amorphous HfO$_{2}$ with 6.7 OH/nm², reaction O-H* + Hf(MeCp)2Me2 → O-Hf(MeCp)Me2* + MeCpH (Hf(MeCp)2Me2 = dimethylbis(methylcyclopentadienyl)hafnium) at a full inhibitor layer of aniline (bound by aniline + OH* → C6H6N* + H2O; 4.2 per nm²), less one molecule per cell,, 1.19 nm² cell, gas at 10 Pa / transition-state theory on ωB97M-V//r2SCAN+rVV10 (remark: not checked against measurements; a surface atom is drawn up, over an unknown barrier; an unconfirmed saddle; one patch of a glass that a learned potential made; with estimated vibrations) / log10 of the net rate per site in s⁻¹ at 150 °C, ignoring competing reactions -28.9 / log10 of the net rate per site in s⁻¹ at 250 °C, ignoring competing reactions -23.9 / log10 of the net rate per site in s⁻¹ at 350 °C, ignoring competing reactions -20.5
amorphous SiO$_{2}$ with 4.1 OH/nm², reaction BuCCH → C6H9* + H* (by C-H scission, opening one of the surface's Si-O bonds; BuCCH = 1-hexyne), 1.45 nm² cell, gas at 10 Pa / transition-state theory on r2SCAN+rVV10 (remark: this method missed its lab check on sticking probabilities; a higher saddle may lie on the way; one patch of a glass that a learned potential made; the product can fall back, so it assumes a further step that takes 1 s; the slab has a lower form; with estimated vibrations) / log10 of the net rate per site in s⁻¹ at 150 °C, ignoring competing reactions -14.6 / log10 of the net rate per site in s⁻¹ at 250 °C, ignoring competing reactions -12.4 / log10 of the net rate per site in s⁻¹ at 350 °C, ignoring competing reactions -12.4 / log10 of the net rate per site in s⁻¹ at 450 °C, ignoring competing reactions -12.6
amorphous Al$_{2}$O$_{3}$ with 7.2 OH/nm², reaction Mo(cht)(CO)3 → Mo(cht)(CO)2* + CO (Mo(cht)(CO)3 = tricarbonyl(cycloheptatriene)molybdenum) at a full inhibitor layer of acetylacetone (enol) (bound by Hacac + OH* → C5H7O2* + H2O; 3.6 per nm²), less one molecule per cell,, 1.11 nm² cell, gas at 10 Pa / transition-state theory on ωB97M-V//r2SCAN+rVV10 (remark: not checked against measurements; a lower path may exist; an unconfirmed saddle; one patch of a glass that a learned potential made; the slab has a lower form; with estimated vibrations) / log10 of the net rate per site in s⁻¹ at 150 °C, ignoring competing reactions -23.5 / log10 of the net rate per site in s⁻¹ at 250 °C, ignoring competing reactions -19.4 / log10 of the net rate per site in s⁻¹ at 350 °C, ignoring competing reactions -16.7
a-Si$_{3}$N$_{4}$ with 4.3 NH$_{2}$/nm² and 4.3 NH/nm², reaction [C5H7O2]* + WF6 → F* + [C5H7O2]WF5 at a full inhibitor layer of acetylacetone (enol) (bound by Hacac + NH2* → C5H7O2* + NH3; 3.4 per nm²), 1.16 nm² cell, gas at 10 Pa / transition-state theory on HSE06-D3(BJ)//r2SCAN+rVV10 (remark: not checked against measurements; a higher saddle may lie on the way; an unconfirmed saddle; its edge-sharing tetrahedra may be unusually reactive; one patch of a glass that a learned potential made; the slab has a lower form; with estimated vibrations) / log10 of the net rate per site in s⁻¹ at 250 °C, ignoring competing reactions -29.6 / log10 of the net rate per site in s⁻¹ at 400 °C, ignoring competing reactions -22.8 / log10 of the net rate per site in s⁻¹ at 550 °C, ignoring competing reactions -18.5
clean TiN(100), reaction HfCpCl3 → C5H4Cl3Hf* + H* (by C-H scission, with the H going to the surface's N; HfCpCl3 = trichloro(cyclopentadienyl)hafnium), 1.16 nm² cell, gas at 10 Pa / transition-state theory on r2SCAN+rVV10 (remark: this method missed its lab check on sticking probabilities; the product can fall back, so it assumes a further step that takes 1 s; with estimated vibrations) / log10 of the net rate per site in s⁻¹ at 150 °C, ignoring competing reactions -10.3 / log10 of the net rate per site in s⁻¹ at 250 °C, ignoring competing reactions -8.1 / log10 of the net rate per site in s⁻¹ at 350 °C, ignoring competing reactions -6.7 / log10 of the net rate per site in s⁻¹ at 450 °C, ignoring competing reactions -5.6
bare tungsten(110), reaction [C2H3O2]* + Zr(NMe2)4 → NMe2* + [C2H3O2]Zr(NMe2)3* (Zr(NMe2)4 = tetrakis(dimethylamido)zirconium) at a full inhibitor layer of acetic acid (bound by AcOH → C2H3O2* + ½ H2; 7.4 per nm²), 1.48 nm² cell, gas at 10 Pa / transition-state theory on optB88-vdW//r2SCAN+rVV10 (remark: not checked against measurements; from a constrained structure, not a true saddle; the final products' energy is unknown; with estimated vibrations) / log10 of the net rate per site in s⁻¹ at 150 °C, ignoring competing reactions -87.2 / log10 of the net rate per site in s⁻¹ at 250 °C, ignoring competing reactions -71.9 / log10 of the net rate per site in s⁻¹ at 350 °C, ignoring competing reactions -61.5
bare Mo(110), reaction benzaldehyde → C7H5O* + H* (by C-H scission), 1.12 nm² cell, gas at 10 Pa / transition-state theory on optB88-vdW//r2SCAN+rVV10 (remark: r2SCAN+rVV10 missed its lab check on sticking probabilities; assumes that the H is carried off) / log10 of the net rate per site in s⁻¹ at 150 °C, ignoring competing reactions 4.4 / log10 of the net rate per site in s⁻¹ at 250 °C, ignoring competing reactions 4.3 / log10 of the net rate per site in s⁻¹ at 350 °C, ignoring competing reactions 4.3 / log10 of the net rate per site in s⁻¹ at 450 °C, ignoring competing reactions 4.3
bare ruthenium(0001), reaction HfCp(NMe2)3 → C11H22HfN3* + H* (by C-H scission; HfCp(NMe2)3 = (cyclopentadienyl)tris(dimethylamido)hafnium) at a full inhibitor layer of C6H6 (bound by C6H6 → C6H6*; 2.5 per nm²), less one molecule per cell,, 1.57 nm² cell, gas at 10 Pa / transition-state theory on rev-vdW-DF2//r2SCAN+rVV10 (remark: not checked against measurements; an unconfirmed saddle; assumes that the H is carried off; the inhibitors move aside, over an unknown barrier; with estimated vibrations) / log10 of the net rate per site in s⁻¹ at 150 °C, ignoring competing reactions 1.5 / log10 of the net rate per site in s⁻¹ at 250 °C, ignoring competing reactions -0.1 / log10 of the net rate per site in s⁻¹ at 350 °C, ignoring competing reactions -1.2
bare copper(111), reaction Ru(EtCp)2 → Ru(EtCp)* + EtCp* (Ru(EtCp)2 = bis(ethylcyclopentadienyl)ruthenium) at a full inhibitor layer of butylphosphonic acid (bound by BuPO3H2 → PC4H10O3* + ½ H2; 5.4 per nm²), less one molecule per cell,, 1.48 nm² cell, gas at 10 Pa / transition-state theory on r2SCAN+rVV10 (remark: not checked against measurements; a surface atom is drawn up, over an unknown barrier; from a constrained structure, not a true saddle; the final products' energy is unknown; the inhibitors move aside, over an unknown barrier; the reference layer relaxed to a lower form; with estimated vibrations) / log10 of the net rate per site in s⁻¹ at 150 °C, ignoring competing reactions -44.4 / log10 of the net rate per site in s⁻¹ at 250 °C, ignoring competing reactions -36.0 / log10 of the net rate per site in s⁻¹ at 350 °C, ignoring competing reactions -30.3